{"formula": "trigonal Al6Zn2Ni", "sg": "P31m", "case": "neutral zinc vacancy, 27-site supercell", "xc": "r2SCAN+rVV10", "density of states within about 0.4 eV of the Fermi level [states/eV per atom]": 0.345}
{"formula": "Ti13Mo13SiC25", "sg": "R3", "xc": "r2SCAN+SOC", "density of states within about 0.4 eV of the Fermi level [states/eV per atom]": 0.103}
{"formula": "rhombohedral ScBaB2O6", "sg": "R-3", "case": "boron-site germanium, 1/8 substitution", "xc": "v2-sregTM", "density of states within about 0.4 eV of the Fermi level [states/eV per atom]": 0.406}
{"formula": "rhombohedral Co3IrSc2", "sg": "R-3m", "case": "neutral scandium vacancy, 24-site supercell", "xc": "optPBE-vdW", "density of states within about 0.4 eV of the Fermi level [states/eV per atom]": 1.226, "spin polarisation near the Fermi level [%]": -30.57, "net spin moment of the cell [μB]": 7.654, "largest spin moment on one atom [μB]": 0.742}
{"formula": "orthorhombic Pt3CoMn4", "sg": "Pmmm", "xc": "vdW-DF2", "density of states within about 0.4 eV of the Fermi level [states/eV per atom]": 0.744, "spin polarisation near the Fermi level [%]": 0.88, "largest spin moment on one atom [μB]": 3.579}
{"formula": "monoclinic NiZr6Si5", "sg": "C2/m", "case": "pair in the close arrangement", "xc": "GGA-PBEsol", "density of states within about 0.4 eV of the Fermi level [states/eV per atom]": 0.591}
{"formula": "PbSn2HgTe4", "sg": "Pmmm", "case": "Au substituting for Sn, 1 in 8", "xc": "GGA-PBEsol", "density of states within about 0.4 eV of the Fermi level [states/eV per atom]": 0.341}
{"formula": "tetragonal AlZn3", "sg": "I4/mmm", "xc": "AM05", "density of states within about 0.4 eV of the Fermi level [states/eV per atom]": 0.320}
{"formula": "cubic Zn4Pd13La6", "sg": "Im-3m", "case": "palladium-site cobalt (6-fold site), 1/26 substitution", "xc": "HSE", "density of states within about 0.4 eV of the Fermi level [states/eV per atom]": 0.331}
{"formula": "monoclinic Al3GaW3Ge2", "sg": "C2", "xc": "HSE", "density of states within about 0.4 eV of the Fermi level [states/eV per atom]": 0.250}
{"formula": "Cu14AlSn", "sg": "Amm2", "case": "neutral B interstitial, 48-atom cell", "xc": "HSE", "density of states within about 0.4 eV of the Fermi level [states/eV per atom]": 0.221}
{"formula": "ZrNbB2", "sg": "Amm2", "xc": "GGA-PBEsol", "density of states within about 0.4 eV of the Fermi level [states/eV per atom]": 0.440}